## SO3 (P21/c), Sb substituting for S, 1 in 8
HSE06+D3(BJ) results
computed energy separation between the highest filled and lowest empty states: 2.195 eV
total magnetic moment per cell: 1 μ_B
largest on-site spin moment: 0.768 μ_B

## MnNaRb₂H₆ (P3̄m1)
HISS results
computed energy separation between the highest filled and lowest empty states: 3.554 eV

## BiGaZn (F4̄3m), neutral bismuth on the gallium site (Bi_Ga), calculated in a cell of 24 atoms
HSE06 results
computed energy separation between the highest filled and lowest empty states: 0.000 eV

## 6H-carborundum (P6₃mc), molybdenum incorporated on the silicon sublattice (Mo_Si) (site 3 of 3), substituted fraction x = 1/24
HSE06 results
computed energy separation between the highest filled and lowest empty states: 1.246 eV
total magnetic moment per cell: 2 μ_B
largest on-site spin moment: 1.593 μ_B

## AlGa₄As₂Sb₃ (Cm), neutral gallium on the antimony site (Ga_Sb) (site 2 of 3), calculated in a cell of 30 atoms
AM05 results
computed energy separation between the highest filled and lowest empty states: 0.000 eV

## In3Ga4AsSb6 (Cm), neutral In-on-Sb antisite (site 1 of 6), 42-atom cell
HSE06 results
remark: doubtful: the moment doesn't fit the electron count, so bands are partly filled on this k-mesh
computed energy separation between the highest filled and lowest empty states: 0.000 eV
total magnetic moment per cell: 1 μ_B
largest on-site spin moment: 0.075 μ_B

## ScRhZn4 (F-43m), neutral Zn-on-Rh antisite, 24-atom cell
PBEsol results
computed energy separation between the highest filled and lowest empty states: 0.000 eV

## Cd₄CsP₃ (P4/mmm), neutral vacant phosphorus site (Va_P) (4-fold site), calculated in a cell of 32 atoms
DD-RSH-CAM results
computed energy separation between the highest filled and lowest empty states: 0.000 eV
largest on-site spin moment: 0.098 μ_B

## YHfCoAs2 (P63mc), neutral As vacancy (3-fold site), 30-atom cell
vdW-DF2 results
computed energy separation between the highest filled and lowest empty states: 0.000 eV

## Mo2SSe2Te (P-6m2), neutral Mo-on-Se antisite (site 1 of 2), 36-atom cell
rVV10 results
remark: doubtful: the moment doesn't fit the electron count, so bands are partly filled on this k-mesh
computed energy separation between the highest filled and lowest empty states: 0.000 eV

## Ga₂InAs₂Sb (I4̄m2)
AM05 results
computed energy separation between the highest filled and lowest empty states: 0.000 eV

## PbNiNa₂O₄ (P2/m), fluorine incorporated on the oxygen sublattice (F_O) (next to 3 Na, 2 Ni and 1 Pb), dopant: F, 25%
HSEsol results
computed energy separation between the highest filled and lowest empty states: 0.527 eV
total magnetic moment per cell: 1 μ_B
largest on-site spin moment: 0.343 μ_B

## trirutile-type Bi₂MgO₆
r2SCAN results
computed energy separation between the highest filled and lowest empty states: 0.036 eV

## Al₈N₇P (Cm), neutral vacant aluminum site (Va_Al) (site 2 of 8), calculated in a cell of 32 atoms
r2SCAN results
computed energy separation between the highest filled and lowest empty states: 0.000 eV

## Zn₈S₃Se₂Te₃ (Pm), antimony incorporated on the selenium sublattice (Sb_Se) (site 2 of 2), substituted fraction x = 1/4
HSEsol results
computed energy separation between the highest filled and lowest empty states: 0.000 eV

## niobyl arsenate (NbAsO₅) (P4/n), tin incorporated on the niobium sublattice (Sn_Nb), substituted fraction x = 1/4
SCAN0 results
computed energy separation between the highest filled and lowest empty states: 3.292 eV
total magnetic moment per cell: 1 μ_B
largest on-site spin moment: 0.775 μ_B

## AlGa₅As₂Sb₄ (Pm), silicon incorporated on the antimony sublattice (Si_Sb) (site 2 of 4), dopant: Si, 25%
AM05 results
computed energy separation between the highest filled and lowest empty states: 0.000 eV

## VTa₂O₆ (P3̄1m), neutral vacant oxygen site (Va_O), calculated in a cell of 27 atoms
WC results
computed energy separation between the highest filled and lowest empty states: 0.148 eV

## AlGa₃PSb₃ (Pmm2), zinc incorporated on the aluminum sublattice (Zn_Al), substituted fraction x = 1/4
PBEsol results
computed energy separation between the highest filled and lowest empty states: 0.000 eV

## Sn₅Ge₃Si₄ (P3m1), neutral germanium on the silicon site (Ge_Si) (site 1 of 4), calculated in a cell of 36 atoms
HSE12s results
computed energy separation between the highest filled and lowest empty states: 0.000 eV

## Cd₄SeTe₃ (Pc), neutral cadmium on the tellurium site (Cd_Te) (site 3 of 3), calculated in a cell of 32 atoms
LDA results
computed energy separation between the highest filled and lowest empty states: 0.026 eV

## Ni₅AsTe₂, phosphorus incorporated on the arsenic sublattice (P_As) in a sheet, substituted fraction x = 1/4
LDA results
computed energy separation between the highest filled and lowest empty states: 0.000 eV

## In₆P₂As₃Sb (Pmm2), germanium incorporated on the arsenic sublattice (Ge_As) (site 1 of 2), substituted fraction x = 1/6
HSE06 results
computed energy separation between the highest filled and lowest empty states: 0.000 eV

## Ga3AlAs4 (P3m1), Bi substituting for As (site 1 of 4), 1 in 16
LDA results
computed energy separation between the highest filled and lowest empty states: 0.153 eV